Simulation summary

At the GGA-PBEsol level, a neutral magnesium vacancy (V_Mg) (site 1 of 2) in CdMg3F8 (Cmmm, orthorhombic) (24 atoms/cell) (remark: doubtful: the moment doesn't fit the electron count, so bands are partly filled on this k-mesh) shows a total spin moment m_s of the cell of 1.502 Bohr magnetons and a maximum spin magnetic moment on a single atom of 0.250 Bohr magnetons.
At the WC level, neutral antisite molybdenum on the copper sublattice (Mo_Cu) in MoCu2Te4 (I-4, tetragonal) (35 atoms/cell) shows a total spin moment m_s of the cell of 0.992 Bohr magnetons and a maximum spin magnetic moment on a single atom of 0.568 Bohr magnetons.
According to GGA-PBEsol, a neutral lutetium vacancy (V_Lu) (site 1 of 4) in Lu4Ca3O9 (R3, rhombohedral) (32 atoms/cell) has a total spin moment m_s of the cell of 3 Bohr magnetons and a maximum spin magnetic moment on a single atom of 0.371 Bohr magnetons.
According to BEEF-vdW, a strontium dopant on a barium site (Sr_Ba) in MnBaCO3F2 (P6_3/m, hexagonal) (1/6 substitution) has a total spin moment m_s of the cell of 30 Bohr magnetons and a maximum spin magnetic moment on a single atom of 4.524 Bohr magnetons.
At the GGA-PBEsol level, a manganese dopant on an indium site (Mn_In) in wolframite-type indium vanadate (1/4 substitution) shows a total spin moment m_s of the cell of 4 Bohr magnetons and a maximum spin magnetic moment on a single atom of 3.130 Bohr magnetons.
At the CAM-B3LYP level, a tungsten dopant on a cadmium site (W_Cd) in zinc-blende cadmium telluride (F-43m, cubic) (1/16 substitution) (remark: doubtful: the k-mesh, or the interpolation on it, may be too coarse) shows a total spin moment m_s of the cell of 2 Bohr magnetons and a maximum spin magnetic moment on a single atom of 1.516 Bohr magnetons.
According to PBEsol+SOC, Ti substituting for Ga in rhombohedral LaGaO3 (R-3c) (12.5% Ti) has a total spin moment m_s of the cell of 0.993 Bohr magnetons, a maximum spin magnetic moment on a single atom of 0.707 Bohr magnetons and a largest absolute orbital contribution to an atom's magnetic moment of 0.002 Bohr magnetons.
According to r²SCAN, a neutral tin vacancy (V_Sn) in SnMnTl2Te4 (I-42m, tetragonal) (32 atoms/cell) (remark: not the ground state) has a total spin moment m_s of the cell of 16 Bohr magnetons and a maximum spin magnetic moment on a single atom of 4.470 Bohr magnetons.
According to SCAN+rVV10, Ba substituting for K in K2LiScCl6 (I4/m) (1 in 10) has a total spin moment m_s of the cell of 0.999 Bohr magnetons and a maximum spin magnetic moment on a single atom of 0.192 Bohr magnetons.
According to rVV10, an yttrium dopant on a zirconium site (Y_Zr) in RuZrI6 (P31m, trigonal) (1/6 substitution) has a total spin moment m_s of the cell of 1 Bohr magnetons and a maximum spin magnetic moment on a single atom of 0.218 Bohr magnetons.
According to mBEEF, a neutral gallium vacancy (V_Ga) (site 1 of 3) in AlGaAs2 (P3m1, trigonal) (48 atoms/cell) (remark: doubtful: the moment doesn't fit the electron count, so bands are partly filled on this k-mesh) has a total spin moment m_s of the cell of 1.222 Bohr magnetons and a maximum spin magnetic moment on a single atom of 0.283 Bohr magnetons.
At the DSH level, a neutral La vacancy in La2PbI2 (R-3m) (35-atom cell) shows a total spin moment m_s of the cell of 1 Bohr magnetons and a maximum spin magnetic moment on a single atom of 0.068 Bohr magnetons.
According to GGA-PBEsol, neutral antisite magnesium on the manganese sublattice (Mg_Mn) in MnMgLi2F6 (R3, rhombohedral) (40 atoms/cell) has a total spin moment m_s of the cell of 15 Bohr magnetons and a maximum spin magnetic moment on a single atom of 4.311 Bohr magnetons.
At the DFT-LDA level, a neutral magnesium vacancy (V_Mg) in ZnCd2MgO4 (P1, triclinic) (32 atoms/cell) shows a total spin moment m_s of the cell of 1.997 Bohr magnetons and a maximum spin magnetic moment on a single atom of 0.420 Bohr magnetons.
At the r²SCAN level, a neutral interstitial hydrogen atom (H_i) in YCaNaF6 (P3, trigonal) (27 atoms/cell) shows a total spin moment m_s of the cell of 1 Bohr magnetons and a maximum spin magnetic moment on a single atom of 0.270 Bohr magnetons.
At the r2SCAN+D3(BJ)-ATM level, Se substituting for Cl (next to 1 V) in K2VCl3F (Immm) (1 in 15) (remark: not the ground state) shows a total spin moment m_s of the cell of 14 Bohr magnetons and a maximum spin magnetic moment on a single atom of 2.377 Bohr magnetons.
According to r²SCAN, the neutral hydrogen self-interstitial (H_i) in ScAgH4Cr2O10 (P-1, triclinic) (36 atoms/cell) has a total spin moment m_s of the cell of 1 Bohr magnetons.
According to r2SCAN+rVV10, Co substituting for Ge in ilmenite-type MgGeO3 (R-3) (1 in 14) has a total spin moment m_s of the cell of 5 Bohr magnetons and a maximum spin magnetic moment on a single atom of 3.229 Bohr magnetons.
According to r²SCAN, a manganese dopant on a hafnium site (Mn_Hf) in Rh6TiHf (P4/mmm, tetragonal) (1/4 substitution) (remark: doubtful) has a total spin moment m_s of the cell of 2.491 Bohr magnetons and a maximum spin magnetic moment on a single atom of 3.864 Bohr magnetons.
At the HSE level, a lead dopant on an indium site (Pb_In) (site 1 of 8) in In4P3Sb (P1, triclinic) (1/16 substitution) (remark: doubtful) shows a total spin moment m_s of the cell of 0.000 Bohr magnetons and a maximum spin magnetic moment on a single atom of 0.000 Bohr magnetons.
According to DD-RSH-CAM, a germanium dopant on a phosphorus site (Ge_P) (next to 4 In) in GaInPAs (P-4m2, tetragonal) (1/8 substitution) (remark: doubtful) has a total spin moment m_s of the cell of 1 Bohr magnetons.
At the r2SCAN+D3(BJ) level, P substituting for S (site 1 of 2) in AsS (P212121) (1 in 16) shows a total spin moment m_s of the cell of 1 Bohr magnetons and a maximum spin magnetic moment on a single atom of 0.425 Bohr magnetons.
At the SOGGA level, a hafnium dopant on a calcium site (Hf_Ca) in calcium tungsten oxide (C2/c, monoclinic) (1/4 substitution) (remark: doubtful: the moment doesn't fit the electron count, so bands are partly filled on this k-mesh) shows a total spin moment m_s of the cell of 0.887 Bohr magnetons and a maximum spin magnetic moment on a single atom of 0.613 Bohr magnetons.
At the r2SCAN+rVV10 level, the neutral manganese self-interstitial (Mn_i) in MnFrBr3 (P6_3/mmc, hexagonal) (30 atoms/cell) (remark: not the ground state) shows a total spin moment m_s of the cell of 33 Bohr magnetons and a maximum spin magnetic moment on a single atom of 4.541 Bohr magnetons.